Within HSE06, In3AsP2 in Cc is found to have a complexity factor of the holes in HSE06 of 1.6, a hole mass in HSE06, in the lightest direction of 0.43 mₑ, a hole mass in HSE06, in the heaviest direction of 0.53 mₑ, a least vertical distance from the holes' band to the next, near its edge, in HSE06 of 0.01 eV, an assured complexity factor of the holes in HSE06 of 1.6 and an assured density-of-states mass of the holes in HSE06 of 0.65 mₑ.
Within HSE06, AgZn2InS4 in I-42m is found to have a complexity factor of the holes in HSE06 of 2.9, a hole mass in HSE06, in the lightest direction of 0.71 mₑ, a hole mass in HSE06, in the heaviest direction of 0.95 mₑ, a least vertical distance from the holes' band to the next, near its edge, in HSE06 of 0.01 eV, an assured complexity factor of the holes in HSE06 of 2.9 and an assured density-of-states mass of the holes in HSE06 of 1.58 mₑ.
silver metatitanate in C2/c was studied in HSE06, where its complexity factor of the holes in HSE06 equals 1.7, its hole mass in HSE06, in the lightest direction equals 1.58 mₑ, its hole mass in HSE06, in the heaviest direction equals 9.49 mₑ, its least vertical distance from the holes' band to the next, near its edge, in HSE06 equals 0.03 eV, its assured complexity factor of the holes in HSE06 equals 1.7 and its assured density-of-states mass of the holes in HSE06 equals 4.75 mₑ.
BaCaGe in Pnma was studied in HSE06, where its complexity factor of the holes in HSE06 equals 3.7, its hole mass in HSE06, in the lightest direction equals 0.74 mₑ, its hole mass in HSE06, in the heaviest direction equals 5.04 mₑ, its least vertical distance from the holes' band to the next, near its edge, in HSE06 equals 0.09 eV, its assured complexity factor of the holes in HSE06 equals 3.7 and its assured density-of-states mass of the holes in HSE06 equals 2.75 mₑ.